Crystal	Space group	System	Functional	Remark	Result
polar Pca2₁ phase of HfO$_{2}$ with 3.12 cat.% Ta and N on 1.56% of anion sites	-	0 GPa, one Hf$_{31}$TaO$_{63}$N quasirandom supercell, lowest of the unconstrained ferroelectric switching paths found, 32 formula units	LDA	not checked against measurements	switching barrier E$_{b}$ 57.9 meV per formula unit
[Ru(C$_{6}$H$_{12}$NO$_{4}$)(H$_{2}$O)$_{2}$]²⁺ in aqueous solution	-	octahedral, doublet, ligand bound by 2 alcohol OH, 1 amine N and 1 carboxyl O, protonated at coordinated alcohol O ×2; ligand, in any protonation state: bicinate	B3LYP-D4/C-PCM with no outer waters	-	O–H distance for the bond involving the most positive hydrogen atom 0.974 angstrom; zero point energy E$_{ZP}$ 653.1 kJ mol⁻¹; coordination number of Ru 6
P42/nmc tetragonal ZrO$_{2}$, Mg on 3.12% of cation sites, compensating O vacancies on 1.56% of O sites	-	0 GPa, Zr$_{31}$MgO$_{63}$ quasirandom supercell, single configuration	HSE06 on r²SCAN+rVV10 geometries	not checked against measurements	computed band gap (counting any defect levels) 5.6 eV
(Lu, Nb)-codoped t-ZrO$_{2}$ (P42/nmc) with dopants on 6.25% and 6.25% of cation sites, respectively	-	0 GPa, Zr$_{28}$Lu$_{2}$Nb$_{2}$O$_{64}$ quasirandom supercell, single configuration	r²SCAN	the same calculation in r2SCAN+rVV10 missed its lab check	⟨ε^S⟩, static relative permittivity 50.8; lowest eigenvalue of the clamped static dielectric tensor 19.3; middle principal static relative permittivity at fixed strain 63.9; maximum principal value of the clamped static dielectric tensor (constant strain) 69.0
gas-phase ion-pair dissociation e⁻ + CuHCl → CuCl⁺ + H⁻ + e⁻	-	-	B2GP-PLYP-D3(BJ)//ωB97X-D3(BJ)	not checked against measurements	thermochemical threshold E$_{th}$(0 K) 10.45 eV
low-density amorphous InGaZnO$_{4}$ (5.24 g/cm³)	-	Ga atom (bonded to 5 O; 3.88 Å from the defect) at an O vacancy holding one H (charge -1; as H on metal; the missing O was bonded to 1 In, 1 Ga and 1 Zn; nearest metals Zn at 1.6 Å, Ga at 2.1 Å, In at 2.7 Å, In at 3.6 Å and In at 3.7 Å)	r²SCAN	such values missed their lab check; a learned potential made the glass; metals trap two of the electrons, and in HSE06 such forms are almost never as stable as charge +1; includes a lasting rearrangement of the glass	C_Q (e²qQ/h) of ⁷¹Ga -9.0 MHz; quadrupole asymmetry parameter η 0.50
reaction CCHCHCHC* → CHCHCHC* + C* on Si-terminated ZrSi2(021) (axes c < a < b)	-	-	harmonic transition-state theory on RPBE//rev-vdW-DF2	-	lg(k$_{fwd}$/s⁻¹) at 200 °C 2.5; lg(k$_{fwd}$/s⁻¹) at 300 °C 4.2; lg(k$_{fwd}$/s⁻¹) at 400 °C 5.5; log10 k$_{b}$ (s⁻¹ per site, unit coverages) at 300 °C 2.9
reaction TiCpCl3* → TiCl3* + (Cp)* on Si-terminated TiSi(210) (axes b < c < a)	-	-	RPBE//rev-vdW-DF2	this method puts whole depositions too far uphill	ΔE of reaction with adsorbates at infinite separation -0.33 eV
reaction HCl* → Cl* + H* on Ni/Si-terminated NiSi(010) (axes b < a < c)	-	-	harmonic transition-state theory on optB88-vdW//rev-vdW-DF2	the same calculation in rev-vdW-DF2 missed its lab check on barriers	lg(k$_{fwd}$/s⁻¹) at 200 °C 11.5; lg(k$_{fwd}$/s⁻¹) at 300 °C 11.5; lg(k$_{fwd}$/s⁻¹) at 400 °C 11.5; log10 k$_{b}$ (s⁻¹ per site, unit coverages) at 300 °C -0.8; reactive sticking coefficient at 300 °C (log10) -0.5
molybdenum phosphide (MoP)	P$\bar{6}$m2	substrate-free layer, 1.11 nm thick, parallel to the (0001) plane, 7-atomic-layer slab, P termination on both surfaces, 300 K, current ∥ [1$\bar{1}$00]	RPBE on rescaled r²SCAN geometries	not checked against measurements; very sensitive to the Fermi level	G$_{ball}$/W (ΔE$_{F}$ = -0.2 eV) 7.98 G₀/nm; G$_{ball}$/W (ΔE$_{F}$ = -0.1 eV) 4.81 G₀/nm; G$_{ball}$/W (ΔE$_{F}$ = +0.1 eV) 6.32 G₀/nm; G$_{ball}$/W (ΔE$_{F}$ = +0.2 eV) 8.68 G₀/nm
M-phase (P21/c) HfO$_{2}$ (110) film with 8 layers of metal ions and vacuum on both sides	-	biaxial strain ε = +3%, bare surfaces	r²SCAN on r²SCAN+rVV10 geometries	not checked against measurements	specific surface energy (mean of both faces, relative to the equally strained crystal) 1.6 J/m^2; formation energy from unstrained monoclinic (P21/c) bulk 544.9 meV per cation; energy of the equally strained parent crystal relative to the unstrained bulk monoclinic (P21/c) phase 54.2 meV per cation; size of the vacuum-level shift from one face to the other 0.00 eV
H2S adsorbed on AlN(10-10), with one OH on each top Al and one H on each top N	-	coverage 1.08 per nm², intact	r²SCAN+rVV10	the surface is metastable, as it has a lower form	total Bader charge summed over the adsorbate atoms, net of nuclear charge -0.01 e; vacuum-level change caused by the adsorbate 0.35 eV
aluminum arsenide (AlAs)	F$\bar{4}$3m	substitutional Sb on the As sublattice at an anti-phase boundary on (110), after in-plane rigid-body translation from the ideal configuration, in the 0 charge state	r²SCAN	not checked against measurements; the reference site may not be converged	ΔE$_{seg}$ (site adjacent to the fault plane, nearest position, negative = segregation favored) -0.340 eV
lithium aluminide (LiAl)	Fd$\bar{3}$m	point defect Al$_\text{i}$	RPBE + transition-state theory with r²SCAN vibrations	the same calculation in r2SCAN missed its lab check on diffusion in compounds; its lowest form is Al on Li's site plus Li interstitial	lg D of the migrating defect, D in cm² s⁻¹, 300 °C -4.0
amorphous Si$_{3}$N$_{4}$ surface with 4.3 NH$_{2}$ nm⁻² and 4.3 NH nm⁻²	-	reaction [C4H11N]* + HfCl4 → [C4H11N]·HfCl4* at a full inhibitor layer of butylamine (bound by BuNH2 → C4H11N*; 1.7 per nm²), 1.16 nm² supercell	rev-vdW-DF2//r²SCAN+rVV10	not checked against measurements; its edge-sharing tetrahedra may be unusually reactive; one patch of a glass that a learned potential made; the reference layer relaxed to a lower form; the separated products may be too high; the slab has a lower form	overall reaction energy, separated reactants to separated products 0.69 eV
Pca2_1 Hf$_{0.5}$Zr$_{0.5}$O$_{2}$:(Y,Sc) with 6.25% Y and 6.25% Sc on the cation sublattice and 3.12% charge-compensating V_O on the O sublattice	-	cell and ions relaxed to zero stress, single Hf$_{14}$Zr$_{14}$Y$_{2}$Sc$_{2}$O$_{62}$ SQS cell, single-domain state, 1 along the long axis, 3 along P measured from the fluorite phase	r²SCAN+rVV10	not checked against measurements; the polar phase is strongly distorted	piezoelectric tensor element e31 3.48 C m⁻²; piezoelectric tensor element e32 -0.62 C m⁻²; piezoelectric tensor element e15 0.29 C m⁻²; piezoelectric tensor element e24 1.34 C m⁻²
Si(111), with one Cl on each top Si atom	-	etch step (*Si)2SiCl2 + F(g) → (*Si)SiCl2F + *Si• (F• breaking the Si-Si back bond; once the site has reacted with 1 Cl2), 1.15 nm² cell	r²SCAN+rVV10	not checked against measurements; an adsorbed atom starts beneath the surface; includes the strain of a crowded layer	binding energy of the reactant on the surface before reaction (negative if bound) -0.50 eV
isolated system of two neutral arsenic atoms	-	lowest state found, E(AB) − E(A) − E(B)	scalar-relativistic PBE0	not checked against measurements	pair interaction energy at an interatomic distance of 1.2 Å 46.35 eV; pair interaction energy at an interatomic distance of 1.3 Å 28.59 eV; pair interaction energy at an interatomic distance of 1.4 Å 16.69 eV; pair interaction energy at an interatomic distance of 1.5 Å 8.730 eV; pair interaction energy at an interatomic distance of 1.6 Å 3.483 eV; pair interaction energy at an interatomic distance of 1.8 Å -1.921 eV
first transition state in the aqueous cleavage of the Si-H bond of SiH(SiH3)2-H (a cluster model of silicon) by HF2⁻ with NH4⁺	-	3 further explicit waters, etchant at 1 mol/L, its parts already together, associative path; at this point: Si-F forms and 2 H transfers	ωB97M-V/SMD//B3LYP-D4	-	Wiberg index of the scissile Si–H bond to the leaving group 0.92; intrinsic atomic orbital (IAO) charge on the Si center 0.40 e; q$_{IAO}$(leaving H) -0.15 e; Wiberg bond index (WBI) for the incipient Si–F bond 0.18
free-standing 2H-MoS$_{2}$ monolayer with Si at the Mo site	-	-	r²SCAN+rVV10 + SOC	such values missed their lab check	E(+/0) - E$_{VBM}$ -0.11 eV; E$_{CBM}$ - E(+/0) 1.84 eV; defect level ε(+1/0) with respect to the vacuum level -6.23 eV; E(0/-) - E$_{VBM}$ 1.01 eV; E$_{CBM}$ - E(0/-) 0.72 eV; defect level ε(0/-1) with respect to the vacuum level -5.11 eV
the reaction Si2H6* → 2 SiH3* on Sc/Si-terminated ScSi(010) (axes c < a < b)	-	-	r²SCAN+rVV10//rev-vdW-DF2	not checked against measurements	ΔE of reaction with adsorbates at infinite separation -0.23 eV
Zn$_{2}$AuAg	Fm$\bar{3}$m	-	r²SCAN	not checked against measurements	ρ₀λ figure of merit in the constant-mean-free-path approximation 8.53 ×10⁻¹⁶ Ω m²
RuO$_{4}$ + SiH$_{4}$ → RuO$_{2}$(SiH$_{3}$O)(OH) (addition, gas phase)	-	-	PW6B95-D3(BJ)//ωB97X-D3(BJ)	not checked against measurements	singlet TS enthalpy relative to isolated reactants (T = 298 K) 23.7 kJ mol⁻¹
indium(III) arsenide (InAs)	F$\bar{4}$3m	intrinsic Frank partial, 1/3⟨111⟩ partial dislocation, line along ⟨110⟩, fault in the (111) plane, core configuration of lowest energy found, periodic dipoles with 16 Å between cores	HSE06 on r²SCAN geometries	not checked against measurements; the cell has little or no gap, so it may not be converged; a split core, whose energy depends on the cell	average line energy of the As- and In-terminated dislocation cores, sum of core, elastic strain and fault terms 0.705 eV/Å